First-principles data

Formula; Space group; Case; Method; Remark; Marcus activation energy for electron capture by the defect in charge state +1 [eV]
monoclinic hafnium oxide; P21/c; substitutional vanadium impurity at the hafnium site, total spin moment of 0 μB in the +1 charge state and 1 μB in the 0 charge state; r²SCAN; such barriers missed their lab check, and real ones can be far lower; 1.55